Computed values

[HSE06 without dispersion (on r2SCAN+rVV10's structures)] PbSnS2 (Pmc21), scheme: MBD-FI, parts: layers: exfoliation energy per unit area from dispersion-uncorrected HSE06 = 11.7 meV/Å²
[r2SCAN+rVV10] monoclinic Ce3GeTe2 (C2/m, monoclinic): crystal elongation from the Wulff construction = 1, Wulff shape flatness = 1.004, Wulff-averaged surface energy = 0.72 J/m2, formation energy ΔEf for a 5 nm crystallite = -1.291 eV atom⁻¹
[r2SCAN+rVV10] monoclinic Sr8LuMn15Sb16 (strontium lutetium manganese antimonide) (Cm, monoclinic) (remark: the magnetic order is undecided): maximum local magnetic moment = 4.29 μ_B, μ0M = 0.05 T, unsigned degree of spin polarisation at EF = 32 %, energy change from FM to the most stable non-FM ordering = -194 meV per magnetic atom
[DFT-r2SCAN] tetragonal intermetallic Rh2CrSn (I4/mmm, tetragonal): volume = 15.1 Å³/atom